First-principles data

We ran r²SCAN on LaMg4Ag5 (space group P4/mmm) and found that its average volume per atom is 19.7 Å^3/atom.
When CsCoAmS3 (space group Cmcm) is calculated with r²SCAN+rVV10, the absolute value of eQV_zz/h at the cobalt nucleus is 32.1 MHz and the highest NQR transition frequency for Co is 6.31 MHz.
When ilmenite-type zinc metagermanate is calculated with r²SCAN, the second-order elastic constant C11 is 381 GPa, the second-order elastic constant C12 is 169 GPa, the second-order elastic constant C13 is 104 GPa, the second-order elastic constant C33 is 282 GPa, the second-order elastic constant C44 is 30.6 GPa and the second-order elastic constant C14 is 20.2 GPa.
When W5Sb4 (space group I4/m) is calculated with r²SCAN, the absorption cross section per particle volume (C_abs/V) for a small sphere immersed in water, 400 to 700 nm is 11 μm²/μm³ and the absorption cross section per particle volume (C_abs/V) for a small sphere immersed in water, 700 to 1350 nm is 5.2 μm²/μm³.
When Ca2RhGa3 (space group R-3m) is calculated with r²SCAN, the Drude plasma energy ħΩ_p is 4.93 eV, the rms band velocity at the Fermi level is 6.69 ×10⁵ m/s, the ρ0 × λ is 14.3 ×10⁻¹⁶ Ω m², the ħω_p,min is 4.76 eV, the largest principal plasma frequency is 5.01 eV and the ρλ along the most favorable axis is 13.7 ×10⁻¹⁶ Ω m².
When Ba3Ga2As4 (space group C2/c) is calculated with r²SCAN+rVV10, the electron effective mass for density of states calculations is 0.97 mₑ, the effective conduction band density of states (300 K) is 2.4e+19 cm⁻³, the gap to the next-higher conduction band is 0.08 eV, the effective mass (holes) is 0.42 mₑ, the density of states effective mass of holes is 0.65 mₑ and the hole effective density of states (Nv) at 300 K is 1.3e+19 cm⁻³.
When Sc2RhIn (space group P4/mmm) is calculated with r²SCAN, the principal component of the electric field gradient at the indium site is -7.49 ×10²¹ V/m², the EFG asymmetry (In) is 0.00, the absolute value of eQV_zz/h at the indium nucleus is 140 MHz and the highest NQR transition frequency for In is 23.3 MHz.
We ran r²SCAN on niobium metal and found that its NN Nb–Nb separation is 2.86 angstrom.
When VWMoMn (space group F-43m) is calculated with r²SCAN, the total DOS at the Fermi energy calculated with SOC is 0.63 per eV per atom.
We ran r²SCAN on Yb3Co4Ge13 (space group Pm-3n) and found that its Yb 5d electron count per atom (filled states) is 2.2, its band center ε_5d − EF of occupied Yb states is -4.91 eV, its Yb 4f electron count per atom (filled states) is 13.7, its band center ε_4f − EF of occupied Yb states is -0.43 eV, its Co 3d electron count per atom (filled states) is 8.0 and its band center ε_3d − EF of occupied Co states is -2.05 eV.
When ScB2C2 (space group Pbam) is calculated with r²SCAN, the bulk modulus B0 is 199 GPa.
When Y5Cu2Ga (space group I4/mcm) is calculated with r²SCAN, the avg. Bader vol. (Y) is 19.7 Å^3, the avg. Bader vol. (Cu) is 28.4 Å^3 and the avg. Bader vol. (Ga) is 38.7 Å^3.
We ran r²SCAN on Zr2P (space group Cmmm) and found that its mean Bader effective charge QB of Zr is 0.98 e and its mean Bader effective charge QB of P is -1.96 e.
We ran r²SCAN on Sr5Mg4Ga4 (space group I4/m) and found that its electron population outside the atomic regions per formula unit is 0.19.
We ran r²SCAN + SOC on K3Tl3PbBr8 (space group R-3m) and found that its spin splitting of the valence band is 0.00 meV, its k-linear spin-splitting coefficient of the valence band is 0.00 eV Å, its spin-orbit-induced spin splitting in the conduction band is 0.00 meV and its spin-splitting coefficient αCB is 0.00 eV Å.
When CsCl-type GdCd is calculated with r²SCAN, the mean Bader effective charge QB of Gd is 1.19 e and the mean Bader effective charge QB of Cd is -1.19 e.
We ran r²SCAN on Co4SnSe8 (space group F-43m) and found that its second-order elastic constant C11 is 94.0 GPa, its second-order elastic constant C12 is 54.3 GPa and its second-order elastic constant C44 is 43.1 GPa.
We ran r²SCAN+rVV10 on C14H6Br2S4 (space group P2_1/c) and found that its mean Bader effective charge QB of C is -0.12 e, its mean Bader effective charge QB of H is 0.08 e, its mean Bader effective charge QB of S is 0.30 e and its mean Bader effective charge QB of Br is -0.04 e.
When Ag3PbBr2F6 (space group C2/m) is calculated with r²SCAN, the N_4d(EF) of Ag in states/(eV·Ag atom) is 0.69, the N_6s(EF) of Pb in states/(eV·Pb atom) is 0.008, the N_6p(EF) of Pb in states/(eV·Pb atom) is 0.011, the N_4p(EF) of Br in states/(eV·Br atom) is 0.88 and the N_2p(EF) of F in states/(eV·F atom) is 0.070.
When BaSnOTe (space group Pnma) is calculated with r²SCAN+rVV10, the avg. Bader vol. (Ba) is 26.2 Å^3, the avg. Bader vol. (Sn) is 25.6 Å^3, the avg. Bader vol. (O) is 16.0 Å^3 and the avg. Bader vol. (Te) is 43.6 Å^3.
When C32H22CuN8O4S4 (space group P1) is calculated with r²SCAN+rVV10, the E above hull is 365 meV/atom, the energy of cohesion is 5.08 eV per atom and the D_calc is 1.65 g/cm^3.
When Cr6AlP (space group Pm-3) is calculated with r²SCAN, the normalized volume derivative of the magnetic moment, (V/M)(dM/dV) is 6.85 and the bulk modulus is 97.3 GPa.
When CaCuAl6 (space group P4/mmm) is calculated with r²SCAN, the N_3d(EF) of Ca in states/(eV·Ca atom) is 0.15, the N_3d(EF) of Cu in states/(eV·Cu atom) is 0.031 and the N_3p(EF) of Al in states/(eV·Al atom) is 0.16.
We ran r²SCAN on SrRhSb (space group Pnma) and found that its absorption cross section per particle volume (C_abs/V) for a small sphere immersed in water, 400 to 700 nm is 22 μm²/μm³ and its absorption cross section per particle volume (C_abs/V) for a small sphere immersed in water, 700 to 1350 nm is 10 μm²/μm³.